According to HSE06 ΔSCF, an O atom (bonded to 1 Al at 1.79 Å, 1 Ga at 1.90 Å and 1 Zn at 1.97 Å; 4.3 Å from the defect's centre; 1.8 Å into the amorphous InGaZnO4 from the interface) at an O vacancy with added 2 Cl (charge 0; 0.4 Å into the amorphous InGaZnO4 from the interface) in a stack of amorphous Al2O3 on an amorphous InGaZnO4 substrate (remark: atoms' shifts narrowly missed their lab check; one small model of the interface; includes a wider rearrangement of the stack) has an O 1s binding energy shift with respect to the same atom without the defect of 1.03 eV. At the r²SCAN with a full core hole level, an O atom (neighbours Ga at 2.00 Å (which has 5 O), Zn at 2.10 Å (4 O), In at 2.14 Å (5 O), In at 2.43 Å (6 O); 1.91 Å from the defect) at an O vacancy (charge +2; the missing O was bonded to 2 In and 2 Ga; nearest metals Ga at 2.0 Å, Ga at 2.3 Å, In at 2.5 Å, In at 2.5 Å and Ga at 3.0 Å) in amorphous InGaZnO4 (cooled at 3 K/ps) (remark: such values missed their lab check; a learned potential made the glass) shows an O K-edge absorption onset shift relative to the same atom without the defect of 0.04 eV and a shift of the intensity-weighted mean energy of the O K-edge absorption vs. the same atom with the defect absent of -0.03 eV. At the harmonic transition-state theory on rev-vdW-DF2 level, the reaction Rh(EtCp)(cod)* → Rh(cyclo[CCH2CH2CHCHCH2CH2CH])(EtCp)* + H* on Rh(211) precovered with 7.3 CO per nm² (1.78 nm² cell, cod: 1,5-cyclooctadiene) (remark: this method missed its lab check on clean surfaces' barriers; may be too fast, as any rise to the separated fragments isn't counted) shows a log10 of the forward rate constant in s⁻¹ at 200 °C of 11.1, a log10 of the forward rate constant in s⁻¹ at 300 °C of 11.5, a log10 of the forward rate constant in s⁻¹ at 400 °C of 11.8 and a log10 of the reactive uptake coefficient at 300 °C, excluding site blocking by the layer of 0.0. At the HSE06-D3(BJ)//r²SCAN+rVV10 level, the reaction CBr4(g) → CBr3* + Br* (dissociative adsorption; CBr3 goes to the P atom and Br to the In atom) at two bonded surface atoms (bare In and bare P) on clean InP(111)A-2×2 (1.80 nm² cell) (remark: r2SCAN+rVV10 missed its lab check on barriers; a spin crossing wasn't calculated) shows a ΔE‡ (from the adsorbed state) of 0.62 eV, an apparent activation energy (TS relative to the separated reactants) of -0.11 eV, a barrier for the reverse reaction of 1.40 eV and an overall reaction barrier, maximum energy rise from any state to a subsequent state of 0.62 eV. According to r²SCAN+rVV10//rev-vdW-DF2, SiH3SiHSiH3 adsorbed on Si-terminated NbSi2(10-12) precovered with 3.9 N(CH3)2 per nm² (1.53 nm² cell) (remark: the same calculation in rev-vdW-DF2 missed its lab check on clean surfaces; the surface itself rearranges; the layer rearranges into a higher form than its reference, and a lower one may exist; an adsorbed state may be short-lived) has a formation energy referenced to gas-phase SiH4 and H2 of -1.14 eV and an adsorption energy relative to that on the clean surface (positive = destabilized) of 0.57 eV. At the r²SCAN ΔSCF on r²SCAN+rVV10 geometries level, an F atom (bonded to C; one of 5 alike) of intact adsorbed hexafluoroacetylacetone (enol) on bare hexagonal La2O3(0001) (coverage 0.83 per nm²) (remark: not checked against measurements; a little less sure, as it converged slowly) shows a core-level F 1s binding-energy shift (relative to F bonded to C in gaseous Hhfac, a weighted mean over 6 such atoms) of -1.78 eV and a final-state (screening) part of the F 1s shift (relative to F bonded to C in gaseous Hhfac, a weighted mean over 6 such atoms) of -1.13 eV. At the r²SCAN on r²SCAN+rVV10 geometries level, a surface O atom (bonded to 2 Hf, and to O of the adsorbate; 0.3 Å below the adsorbate-free surface's top heavy atom) beside adsorbed atomic O on pristine (001) facet of m-HfO2 (coverage 0.95 per nm²) (remark: the surface is metastable, as it has a lower form) shows a Q_Bader of O (ground state) of -0.72 e. At the HSE06 hybrid DFT level, Pt on Ti's site in rutile TiO2 in P42/mnm (net spin 1 μB at charge +1 and 0 μB at charge 0) (remark: depends on the cell's size; such energies were too low in their lab check) shows a vertical luminescence energy for conduction-band electron capture, initial defect charge +1 of 1.82 eV. At the r²SCAN+rVV10 level, a C atom (bonded to 2 H, C and Ru) of intact adsorbed RuCpEt(CO)2 on monoclinic ZrO2(-111) hydroxylated to 4.5 bridged OH groups/nm² (coverage 0.75 per nm²) shows a C–H bond length of 1.09 Å, a r(C-C) of 1.52 Å, a C–Ru bond length of 2.16 Å and a height relative to the topmost heavy atom of the surface before adsorption of 4.0 Å. At the r2SCAN meta-GGA level, a Si dangling bond (backed by two Si and one O) near the interface of SiO2 on Si(001) under 1.5% biaxial compression (0.7 Å into the Si from interface 2, total charge 0, reaction: Si• + H2 → Si-H + H) (remark: one path at one site in one model; the released atom ends up bonded, not free; the same calculation in HSE06 missed its lab check) shows an energy of the initial state with respect to the neutral dangling bond plus free H2 of 0.55 eV, an ETS relative to neutral DB + H2(g) of 0.94 eV and a formation energy of the final state from the neutral dangling bond and gas-phase H2 of 0.53 eV. At the r²SCAN ΔSCF on r²SCAN+rVV10 geometries level, a Cl atom (bonded to W; one of 2 alike) of intact adsorbed WO2Cl2 on SiO2(101) (α-cristobalite, single SiOH: 4.9 nm⁻²) (coverage 0.61 per nm²) (remark: its lab check passed, but had no case like this) shows a Cl 2p3/2 BE (vs. E_vac of the adsorbate-free surface, one-point calibration to experiment) of 205.68 eV. At the r2SCAN meta-GGA level, a Zn atom (bonded to 4 O; 3.16 Å from the defect) at an O vacancy holding one H (charge -1; as H on metal; the missing O was bonded to 5 Zn; nearest metals Zn at 2.0 Å, Zn at 2.0 Å, Zn at 2.2 Å, Zn at 2.4 Å and Zn at 2.5 Å) in non-crystalline Ga-Zn oxide of metal composition Ga:Zn = 1:5 (remark: such values missed their lab check; a learned potential made the glass; it may ionize in a larger cell; metals trap two of the electrons, and in HSE06 such forms are almost never as stable as charge +1) shows a C_Q (e²qQ/h) of ⁶⁷Zn of -11.9 MHz and a quadrupolar asymmetry parameter ηQ of 0.65. At the r2SCAN meta-GGA level, Ge-substituted AlAs (F-43m, As-site dopant fraction 6.25%, dopant concentration 1.4×10²¹ cm⁻³) (periodic array of neutral dopants, at the undoped r2SCAN lattice, no spin-orbit coupling) (remark: not checked against measurements) shows a Fermi level position below the valence band maximum of 0.176 eV and an energy difference between the conduction band edge and the Fermi level (Ec − EF) of 1.780 eV. According to r2SCAN meta-GGA, a Ga atom (with a share of the trapped electrons; neighbours O at 1.89, 1.95 and 2.01 Å; nearest metal In at 2.78 Å; 1.53 Å from the defect) at an O vacancy (charge 0; the missing O was bonded to 3 Ga; nearest metals Ga at 1.5 Å, In at 2.2 Å, Ga at 2.8 Å, Ga at 2.9 Å and Ga at 3.4 Å) in non-crystalline In-Ga oxide of metal composition In:Ga = 1:2 (remark: not checked against measurements; a learned potential made the glass; with the core hole its sign may differ) has an initial-state ΔBE(Ga 1s) vs. the Ga mean in the defect-free film of -0.04 eV and a change in the atom's initial-state Ga 1s binding energy on introducing the defect of -0.11 eV. According to r2SCAN meta-GGA, the Ge interstitial near the interface between HfO2/SiO2 and Si0.75Ge0.25(001) strained to Si (0.9 Å into the Si0.75Ge0.25 from interface 4, the lower (001) face of Si0.75Ge0.25 against SiO2, bonded to 3 O at charge +2, bonded to 2 Si at charge -1) (remark: one site in one model; shallow levels aren't counted) has a thermodynamically stable charge state for all Fermi levels in the Si0.75Ge0.25 gap of 0.00 e. According to TASK on r²SCAN geometries, zinc-blende SiC (3C, F-43m) containing 7.6×10²⁰ Mg atoms/cm³ in place of 1.56% of the C atoms (periodic array of neutral dopants, at the undoped r2SCAN lattice, site symmetry 3m, no spin-orbit coupling) (remark: not checked against measurements; another form is close in energy, and other methods may prefer it; one dopant per cell can't show mixed charge states) has a host-band free-carrier density normalised to the dopant density of 0.00. According to rev-vdW-DF2, SiH2I on TaSi2(10-12) with Si termination and an Br precoverage of 7.9 per nm² (1.53 nm² cell) (remark: this method missed its lab check on clean surfaces; the surface itself rearranges; the layer rearranges into a higher form than its reference, and a lower one may exist; an adsorbed state may be short-lived; the layer has a lower arrangement that the search missed; may include a further rebuilding of the surface) has a formation energy relative to SiH4(g), HI(g) and H2(g) of -0.52 eV and an adsorption energy relative to that on the clean surface (positive = destabilized) of 1.26 eV. At the r2SCAN meta-GGA level, an fcc Cu bicrystal with substitutional Ni at its Σ5 (310)[001] symmetric tilt boundary (one Ni atom per 0.20 nm² of boundary, pulled along its normal at 0 K with the lateral lattice held, 40-site bicrystal 3.6 Å across at its narrowest with boundaries 12 Å apart, strain counted from the clean bicrystal's length, tension positive) (remark: the boundary hardly binds this guest, so it's unlikely to reach this coverage) shows a σnn(ε = 0%) of 1.5 GPa, a σnn(ε = 3%) of 6.7 GPa, a σnn(ε = 6%) of 10.5 GPa, a σnn(ε = 9%) of 13.4 GPa, a σnn(ε = 12%) of 15.7 GPa and a σnn(ε = 15%) of 16.6 GPa. According to LAK on r²SCAN geometries, an O atom (bonded to 3 In; 3.56 Å from the defect) at an O vacancy with one H 2.8 Å away (charge -1; as H on metal; the missing O was bonded to 4 In; the metals nearest to the vacant site are In at 1.8 Å, In at 2.1 Å, In at 2.1 Å, In at 2.6 Å and In at 3.7 Å) in amorphous In2O3 (remark: such values missed their lab check; a learned potential made the glass; it may ionize in a larger cell; metals trap two of the electrons, and in HSE06 such forms are almost never as stable as charge +1) has a ¹⁷O quadrupolar coupling constant C_Q of 4.35 MHz. According to ωB97M-V/SMD//B3LYP-D4, H3O⁺-assisted hydrolysis of In(OH)2(H2O)–AsH2 (a cluster mimicking InAs) at the In–As bond in water (6 further explicit waters, etchant at 1 mol/L, hydrolysis) (remark: this method missed its lab check; the vibrations don't confirm a saddle; includes the metal's uptake of water; the metal may hold too few waters) has a ΔE(TS2, In–As cleavage) relative to separated reactants of -65.7 kJ/mol. According to r2SCAN meta-GGA, an In atom (neighbours O at 2.12, 2.17, 2.20, 2.23 and 2.48 Å; H at 1.83 Å; nearest metal In at 3.23 Å; 1.83 Å from the defect) at interstitial H (charge -1; as H on metal; nearest metals In at 1.8 Å, In at 2.0 Å, In at 3.0 Å, In at 3.4 Å and Ga at 3.5 Å) in non-crystalline In-Ga oxide of metal composition In:Ga = 2:1 (remark: not checked against measurements; a learned potential made the glass; usually not the lowest form at this charge; includes a lasting rearrangement of the glass; without the cell's charged background, about 0.2 eV higher per unit of positive charge; with the core hole its sign may differ) has an initial-state ΔBE(In 1s) vs. the In mean in the defect-free film of 0.29 eV and a change in the atom's initial-state In 1s binding energy on introducing the defect of 0.18 eV. At the harmonic transition-state theory on rev-vdW-DF2 level, the reaction SiCH3* → CH3* + Si* on Si/Ti-terminated C54-TiSi2(131) (axes a < b < c) (remark: this method missed its lab check on barriers) shows a log10 of the forward rate constant in s⁻¹ at 200 °C of 7.2, a log10 of the forward rate constant in s⁻¹ at 300 °C of 8.1, a log10 of the forward rate constant in s⁻¹ at 400 °C of 8.9 and a log10 of the reverse reaction rate per site in s⁻¹ at unit coverages and 300 °C of 9.5. At the rev-vdW-DF2 level, Ta(CH3)(NH)Cl adsorbed on N-terminated ε-TaN(10-11) (remark: some starts fell apart, so it may be short-lived) shows a d_min(Ta–N), adsorbate Ta to surface N of 2.10 Å, a nearest-neighbor distance from adsorbate Ta to surface Ta of 2.77 Å, a d_min(C–Ta), adsorbate C to surface Ta of 2.45 Å, a d_min(H–Ta), adsorbate H to surface Ta of 2.12 Å, a d_min(N–Ta), adsorbate N to surface Ta of 2.17 Å and an intramolecular Ta–C bond length of the adsorbed species of 2.21 Å. According to RPBE//rev-vdW-DF2, cleavage of SiH3CH3* into SiH2CH3* + H* on a tetragonal MoSi2(112) slab terminated by Si and pre-covered by 1.8 C6H6 per nm² (1.65 nm² cell) (remark: the reactant is unbound in this method, so this means little) has a barrier height from the adsorbed reactant to the transition state of 0.74 eV.